First-principles data

When trigonal AcMgAgSb<sub>2</sub> (P3m1, no. 156) is calculated with HSE, the calculated smallest direct gap is 1.65 eV.
We ran r²SCAN on triclinic Cs<sub>4</sub>NaPb(N<sub>3</sub>)S<sub>3</sub> (P1, no. 1) and found that its calculated smallest direct gap is 2.92 eV.